First-principles data

* orthorhombic Zn2SSe in Pmm2: optB86b-vdW calculated electronic band gap 1.5 eV
* TaGe in Cmmm: SCAN+rVV10 density of states N(E) averaged over approximately E_F ± 0.4 eV 0.626 states/eV per atom